Computed values

- amorphous phase of In-Ga-Zn-O with 1:3:6 cation stoichiometry, H atom (neighbours Ga at 1.67 Å (which has 3 O), Ga at 1.68 Å (3 O); nearest O at 2.65 and 2.77 Å) at an O vacancy holding two H (charge 0; as two H on metals; the missing O was bonded to 2 Ga and 1 Zn; nearest metals Ga at 1.8 Å, Ga at 1.9 Å, Zn at 2.5 Å, Ga at 2.6 Å and Zn at 3.2 Å): LAK on r²SCAN geometries (remark: such values missed their lab check, which had only other elements; a learned potential made the glass) ²H quadrupole coupling constant C_Q 0.088 MHz, asymmetry parameter of the nuclear quadrupole interaction 0.26
- am-In2O3, H atom (of a hydroxyl; nearest O at 0.975 and 2.05 Å; its O has In at 2.17 Å (which has 4 O), In at 2.19 Å (6 O)) at interstitial H (charge -1; as a hydroxyl; nearest metals In at 2.5 Å, In at 2.6 Å, In at 2.7 Å, In at 2.9 Å and In at 3.0 Å): LAK on r²SCAN geometries (remark: such values missed their lab check, which had only other elements; a learned potential made the glass; it may ionize in a larger cell; metals trap two of the electrons, and in HSE06 such forms are almost never as stable as charge +1) ²H quadrupole coupling constant C_Q 0.266 MHz, asymmetry parameter of the nuclear quadrupole interaction 0.04
- amorphous indium zinc oxide with an atomic In:Zn ratio of 1:2, H atom (of a hydroxyl; nearest O at 1.031 and 1.48 Å; its O has Zn at 1.92 Å (which has 4 O), Zn at 2.02 Å (4 O), In at 2.34 Å (6 O)) at interstitial H (charge +1; as a hydroxyl; nearest metals Zn at 2.3 Å, Zn at 2.4 Å, Zn at 2.5 Å, In at 2.6 Å and Zn at 2.7 Å): LAK on r²SCAN geometries (remark: such values missed their lab check, which had only other elements; a learned potential made the glass; includes a lasting rearrangement of the glass) ²H quadrupole coupling constant C_Q 0.122 MHz, asymmetry parameter of the nuclear quadrupole interaction 0.03
- amorphous indium gallium oxide with an atomic In:Ga ratio of 1:5, H atom (neighbours Ga at 1.59 Å (which has 3 O); nearest O at 2.59 and 2.69 Å) at an O vacancy holding one H (charge +1; as H on metal; the missing O was bonded to 4 Ga; nearest metals Ga at 1.9 Å, Ga at 2.2 Å, Ga at 2.3 Å, Ga at 2.5 Å and Ga at 3.3 Å): LAK on r²SCAN geometries (remark: such values missed their lab check, which had only other elements; a learned potential made the glass) ²H quadrupole coupling constant C_Q 0.076 MHz, asymmetry parameter of the nuclear quadrupole interaction 0.11